First-principles data

When Al3InN4 [P63mc] is calculated with DFT-PBEsol, the mean atomic volume is 12 A^3/atom.
When Mo4S5Se3 [Pm, no. 6] (Pm configuration, 50% heteroatomic pairs) is calculated with SevenNet-l3i5+D3(BJ) (machine-learned potential), the mean atomic volume is 18 A^3/atom.